First-principles data

At the PBE0-D3(BJ)//ωB97X-D3(BJ) level, the gas-phase protolysis Ru(Me-amd)2(CO)2 + H2O2 → Ru(Me-amd)(OOH)(CO)2 + HMe-amd (HMe-amd: N,N'-dimethylacetamidine, Me-amd: N,N'-dimethylacetamidinate) (remark: the same calculation in ωB97M-V missed its lab check on transition metals' reaction enthalpies) shows a heat of reaction ΔH at 298 K of 67.8 kJ/mol.